RPBE on rescaled rev-vdW-DF2 geometries gives Sn substituting for one Ir atom at a depth of 0.6 Å in Si-terminated IrSi(011) (indexed with b < a < c, Sn off-site after relaxation) (remark: the same calculation in rev-vdW-DF2 missed its lab check on pure metals; metastable, as the impurity lies lower away from the site) a substitution energy (Sn taken from solid α-Sn, Ir returned to solid Ir) of 0.43 eV.
RPBE on rescaled rev-vdW-DF2 geometries predicts that Ag in place of one W atom 3.1 Å below the W(100) surface (remark: the same calculation in rev-vdW-DF2 missed its lab check on pure metals) has a substitution energy (Ag taken from solid Ag, W returned to solid W) of 2.62 eV and a segregation energy (from the like site 4.6 Å deep, negative if this site is favored) of -0.04 eV.
BEEF-vdW on rescaled rev-vdW-DF2 geometries gives Ag_Ti in TiSi2(111) (C54 phase, Si-terminated, site depth 1.8 Å) (a < b < c setting, Ag relaxes off-site) (remark: the same calculation in rev-vdW-DF2 missed its lab check on pure metals; the clean surface is partly reconstructed) a substitution energy (Ag taken from solid Ag, Ti returned to solid Ti) of 2.44 eV and a segregation energy (from the like site 4.7 Å deep, negative if this site is favored) of -1.17 eV.
r²SCAN+rVV10 on rescaled rev-vdW-DF2 geometries gives one Ru atom filling a single Si vacancy 2.5 Å beneath the Ni/Si-terminated (111) facet of NiSi (indexed with b < a < c, Ru off-site after relaxation) (remark: the same calculation in rev-vdW-DF2 missed its lab check on pure metals; a whole plane shifted sideways, so it may depend on the slab's size) a substitution energy (Ru taken from solid Ru, Si returned to solid Si) of 1.85 eV and a segregation energy (from the like site 4.9 Å deep, negative if this site is favored) of -0.70 eV.
RPBE on rescaled rev-vdW-DF2 geometries gives B substituting for one Si atom at a depth of 0.4 Å in Sc-terminated ScSi(010) (axes c < a < b) (remark: the same calculation in rev-vdW-DF2 missed its lab check on pure metals; run without spin, though it may be magnetic) a substitution energy (B taken from gaseous BH3 minus 3/2 H2, Si returned to solid Si) of 0.12 eV.
r²SCAN+rVV10 on rescaled rev-vdW-DF2 geometries predicts that Hf substituting for one Mo atom at a depth of 1.5 Å in Si-terminated Mo3Si(110) (remark: the same calculation in rev-vdW-DF2 missed its lab check on pure metals) has a substitution energy (Hf taken from solid Hf, Mo returned to solid Mo) of -0.29 eV and a segregation energy (from the like site 4.1 Å deep, negative if this site is favored) of -0.12 eV.
r²SCAN+rVV10 on rescaled rev-vdW-DF2 geometries predicts that Si in place of one Ta atom 0.9 Å below the N-terminated ε-TaN(10-11) surface (remark: the same calculation in rev-vdW-DF2 missed its lab check on pure metals) has a substitution energy (Si taken from solid Si, Ta returned to solid Ta) of 1.86 eV and a segregation energy (from the like site 3.3 Å deep, negative if this site is favored) of -0.97 eV.
rev-vdW-DF2 predicts that Br substituting for one Ir atom 4.6 Å beneath the stepped Ir(211) surface (remark: this method missed its lab check on pure metals) has a substitution energy (Br taken from gaseous HBr minus ½ H2, Ir returned to solid Ir) of 4.73 eV.
RPBE on rescaled rev-vdW-DF2 geometries predicts that Al_Ni in δ-Ni2Si(100) (Ni-terminated, 4.4 Å below the surface) (lattice constants ordered b < a < c) (remark: the same calculation in rev-vdW-DF2 missed its lab check on pure metals; the clean slab may be magnetic) has a substitution energy (Al taken from solid Al, Ni returned to ferromagnetic solid Ni) of 0.60 eV.
RPBE on rescaled rev-vdW-DF2 geometries predicts that Mn in place of one Al atom in the top plane of the Al(111) surface (remark: the same calculation in rev-vdW-DF2 missed its lab check on pure metals) has a substitution energy (Mn taken from a free Mn atom, Al returned to solid Al) of -3.39 eV and a segregation energy (from the like site 4.7 Å deep, negative if this site is favored) of 0.29 eV.
r²SCAN+rVV10 on rescaled rev-vdW-DF2 geometries gives Ag in place of one Ru atom 3.9 Å below the stepped Ru(10-15) surface (remark: the same calculation in rev-vdW-DF2 missed its lab check on pure metals) a substitution energy (Ag taken from solid Ag, Ru returned to solid Ru) of 1.75 eV.
RPBE on rescaled rev-vdW-DF2 geometries predicts that a single arsenic atom substituted into the rhodium lattice 1.8 Å beneath the (100) face (remark: the same calculation in rev-vdW-DF2 missed its lab check on pure metals) has a substitution energy (As taken from gaseous AsH3 minus 3/2 H2, Rh returned to solid Rh) of -0.53 eV and a segregation energy (from the like site 3.7 Å deep, negative if this site is favored) of -0.16 eV.